Task: estimate the r²SCAN result for tetragonal Ni$_{2}$CaP$_{2}$ (space group P4/nmm, tetragonal).
Answer: DOS at the Fermi level 0.59 per eV per atom

Task: estimate the r²SCAN result for hexagonal Ru$_{3}$PuB$_{2}$ (space group P6/mmm, hexagonal).
Answer: optical reflectivity R at 450 nm 45 %, optical reflectivity R at 550 nm 52 %, optical reflectivity R at 633 nm 56 % and optical reflectivity R at 650 nm 57 %

Task: estimate the r²SCAN result for orthorhombic Ag$_{5}$PtPd$_{2}$ (space group Immm, orthorhombic).
Answer: CIE 1976 lightness 80, a* 2, CIE b* 3 and chroma in the CIE L*a*b* colour space 3

Q: What does r²SCAN give for monoclinic Co$_{5}$Si (space group C2/m, monoclinic)?
A: The ρλ product along the least favorable axis is 13.5 ×10⁻¹⁶ Ω m² and the spin polarization P of the electric current is 63 %.

Q: What does r²SCAN give for cubic PbIrNaH$_{6}$ (space group F$\bar{4}$3m, cubic)?
A: The computed smallest valence-to-conduction band separation at the same k-point is 2.33 eV and the computed band gap with SOC is 2.26 eV.

Q: What does r²SCAN give for tetragonal CuLaCa$_{2}$Ba (space group P4/mmm, tetragonal)?
A: The C$_{11}$ is 41.4 GPa, the C$_{12}$ is 10.1 GPa, the C$_{13}$ is 14.6 GPa, the C$_{33}$ is 45.9 GPa, the C$_{44}$ is 14.3 GPa and the C$_{66}$ is 7.9 GPa.

Q: What does r2SCAN+rVV10 give for monoclinic niobium triselenide (NbSe$_{3}$) (space group P2$_{1}$/m, monoclinic) (remark: metallic, and in good metals electrons carry most of the heat)?
A: The B/G is 1.89, the longitudinal sound velocity is 3.80 km s⁻¹, the transverse acoustic velocity is 2.12 km s⁻¹, the average sound velocity is 2.36 km s⁻¹, the Θ$_{D}$ is 253 K and the minimum phonon thermal conductivity is 0.58 W m-1 K-1.

Q: What does r²SCAN give for tetragonal Ag$_{2}$PtMg (space group P4/mmm, tetragonal)?
A: The unscreened free-carrier plasma energy ħω_p is 6.03 eV, the minimum Drude plasma frequency over polarization directions is 5.46 eV, the plasmonic quality factor −ε$_{1}$/ε$_{2}$ at 633 nm is 1.1, the solar absorptance of an opaque sample is 29 %, the VLT (10 nm film) is 36 % and the width of the hyperbolic region is 0.00 eV.

Q: What does r2SCAN+U give for tetragonal VCa$_{2}$O$_{4}$ (space group I$\bar{4}$2d, tetragonal)?
A: The B/G is 2.46, the longitudinal sound velocity is 6.26 km s⁻¹, the transverse acoustic velocity is 3.22 km s⁻¹, the average sound velocity is 3.60 km s⁻¹, the Θ$_{D}$ is 436 K and the minimum phonon thermal conductivity is 1.2 W m-1 K-1.

Q: What does r2SCAN+rVV10 give for Rb2CuICl3 (space group Aea2)?
A: The DOS effective mass m$_{d}$* of the conduction band is 12 m₀, the effective density of states in the conduction band at 300 K is 1.1e+21 cm^-3, the spacing of the two lowest conduction bands in the spin channel of the CBM is 0.00 eV, the hole effective mass m$_{h}$* is 2.1 m₀, the density of states effective mass of holes is 2.1 m₀ and the valence-band effective DOS at 300 K is 7.8e+19 cm^-3.

Task: estimate the r2SCAN+rVV10 result for monoclinic InRb$_{3}$Br$_{6}$ (space group P2$_{1}$/c, monoclinic).
Answer: occupied Br 4p band centre relative to the VBM -0.83 eV

Task: estimate the r2SCAN+rVV10 result for I-phase copper(I) tetrathiomolybdate.
Answer: hydrostatic pressure coefficient of the energy gap -78.5 meV/GPa, computed change in band gap per unit volumetric strain 1.98 eV, computed hydrostatic deformation potential of the lowest direct gap (dE/d ln V) 1.42 eV and incompressibility K 25.3 GPa

Task: estimate the r²SCAN result for Eu(CH3ON)2(HCO2)3 (space group C2).
Answer: average net Bader charge per N atom -1.33 e, average net Bader charge per H atom 0.26 e, average net Bader charge per Eu atom 2.24 e, average net Bader charge per C atom 1.66 e and average net Bader charge per O atom -1.28 e

Task: estimate the r²SCAN result for orthorhombic SnZnNbTi (space group Pmmm, orthorhombic).
Answer: C$_{11}$ 173 GPa, C$_{12}$ 124 GPa, C$_{13}$ 96.8 GPa, C$_{22}$ 182 GPa, C$_{23}$ 101 GPa and C$_{33}$ 208 GPa

Q: What does r2SCAN+U give for trigonal ordered K$_{1.5}$Na$_{0.5}$FeO$_{4}$ (space group P$\bar{3}$m1, trigonal)?
A: The T$_{CW}$ is -11 K.

Q: What does r²SCAN give for tetragonal Am$_{5}$AgS$_{8}$ (space group I$\bar{4}$, tetragonal)?
A: The magnitude of the spin contribution to the americium magnetic moment in the presence of SOC is 5.71 Bohr magnetons, the magnitude of the spin contribution to the sulfur magnetic moment in the presence of SOC is 0.16 Bohr magnetons and the total spin mag. moment incl. SO coupling is 29.23 μB per formula unit.

Task: estimate the r²SCAN result for orthorhombic Ga$_{2}$Cu$_{3}$Ti$_{3}$ (space group Pmmm, orthorhombic).
Answer: width of the hyperbolic region 0.00 eV and average imaginary part of the interband relative permittivity (800–2500 nm) 33

Task: estimate the r²SCAN result for monoclinic ZnIr$_{2}$Mg$_{8}$ (space group C2/m, monoclinic).
Answer: CIE 1976 lightness 84, a* -1, CIE b* 2 and chroma in the CIE L*a*b* colour space 2

Q: What does r²SCAN give for tetragonal RhK$_{2}$Cl$_{2}$F$_{4}$ (space group I4/mmm, tetragonal)?
A: The Cl-site V$_{zz}$ is 20.8 ×10²¹ V/m², the EFG asymmetry parameter η at the Cl site is 0.00, the Cl NQCC (absolute value) is 41.1 MHz, the max. NQR freq. (Cl) is 20.5 MHz, the F-site V$_{zz}$ is 15.6 ×10²¹ V/m² and the EFG asymmetry parameter η at the F site is 0.55.

Task: estimate the r²SCAN result for hexagonal Sn$_{2}$Al$_{3}$NiCa$_{3}$ (space group P$\bar{6}$2m, hexagonal).
Answer: Ca-site V$_{zz}$ -0.87 ×10²¹ V/m², EFG asymmetry parameter η at the Ca site 0.15, Ca NQCC (absolute value) 0.856 MHz, max. NQR freq. (Ca) 0.183 MHz, Ni-site V$_{zz}$ 3.33 ×10²¹ V/m² and EFG asymmetry parameter η at the Ni site 0.00

Q: What does HSE give for CuNiSeS (space group R3m)?
A: The computed band gap E$_{g}$ is 0.00 eV.

Q: What does r²SCAN give for tetragonal Zn$_{5}$Cu$_{4}$Pt (space group P4/mmm, tetragonal)?
A: The Pt-5d N(E$_{F}$) per eV per Pt atom is 0.22, the Cu-3d N(E$_{F}$) per eV per Cu atom is 0.066 and the Zn-3d N(E$_{F}$) per eV per Zn atom is 0.007.

Task: estimate the r2SCAN+rVV10 result for monoclinic SnCr$_{2}$Tl$_{2}$Se$_{6}$ (space group C2/m, monoclinic).
Answer: computed band gap E$_{g}$ 0.55 eV

Task: estimate the r2SCAN+rVV10 shifted to the HSE06 gap result for trigonal HgAsP (space group P3m1, trigonal).
Answer: computed absorption edge offset above E$_{g}$ 0.53 eV, optical absorption edge at 10 μm⁻¹ (direct transitions only) 1.61 eV, linear absorption coefficient (direct transitions, 589 nm) 39 per μm and ideal solar conversion efficiency of a 0.5 micron thick PV cell without phonon-assisted absorption 14.9 %

Task: estimate the r²SCAN result for orthorhombic ordered In$_{0.8}$Ga$_{0.2}$Sn (space group Cmmm, orthorhombic).
Answer: λ at the reflectance dip 670 nm and reflectance at the dip 85 %

Task: estimate the r2SCAN shifted to the HSE06 gap result for orthorhombic CuLi$_{3}$O$_{2}$F$_{2}$ (space group Cmmm, orthorhombic).
Answer: n (E ∥ a, λ = 589 nm) 1.98, RI at 589 nm (along b) 1.56 and refractive index n in the crystallographic c direction at λ = 589 nm 2.23

Task: estimate the r²SCAN result for Ag9Ga2Sn (space group P4/mmm).
Answer: average imaginary part of the interband relative permittivity (800–2500 nm) 33

Task: estimate the r²SCAN result for tetragonal ordered LaIn$_{0.2}$Ga$_{0.8}$ (space group P4/mmm, tetragonal).
Answer: ħω_p 3.32 eV, root-mean-square Fermi velocity 4.96 ×10⁵ m/s, figure of merit ρ$_{0λ}$ 28.7 ×10⁻¹⁶ Ω m², smallest principal plasma frequency 2.94 eV, Drude plasma energy (maximum over directions) 3.49 eV and ρλ product along the best axis 24.9 ×10⁻¹⁶ Ω m²

Q: What does r2SCAN+rVV10 give for tetragonal CaBaAs (space group I4/mmm, tetragonal)?
A: The electron population outside the atomic regions per formula unit is 0.32.

Q: What does r²SCAN give for CdTaSbO6 (space group P-31c)?
A: The Cd 4d PDOS per atom integrated over occupied states is 10, the occupied Cd 4d band centre relative to the VBM is -5.76 eV, the Ta 5d PDOS per atom integrated over occupied states is 2.3, the occupied Ta 5d band centre relative to the VBM is -3.40 eV, the Sb 5s PDOS per atom integrated over occupied states is 0.7 and the occupied Sb 5s band centre relative to the VBM is -7.54 eV.

Task: estimate the r2SCAN+rVV10 result for monoclinic VAuTe$_{4}$ (space group P2$_{1}$/c, monoclinic).
Answer: ⟨V$_{Bader}$⟩(Au) 22.8 Å^3, ⟨V$_{Bader}$⟩(V) 12.5 Å^3 and ⟨V$_{Bader}$⟩(Te) 30.2 Å^3

Q: What does r²SCAN give for monoclinic Sc$_{3}$GeTe$_{2}$ (space group C2/c, monoclinic)?
A: The interband ε$_{2}$ at 0.5 eV is 3.2, the interband ε$_{2}$ at 0.75 eV is 5.6, the interband ε$_{2}$ at 1 eV is 4.8, the interband ε$_{2}$ at 1.25 eV is 8.4, the interband ε$_{2}$ at 1.5 eV is 11 and the interband ε$_{2}$ at 2 eV is 11.